We ran HSE06 on CaPd2Ga3 [P6/mmm] and found that its bulk elastic modulus is 96 GPa.

We ran BLYP+U on HfTiN2O [I4mm, #107] (-0.8% biaxial strain in the (110) plane) (remark: without LO-TO splitting) and found that its maximum zone-center phonon frequency (no LO-TO splitting) is 782 cm^-1.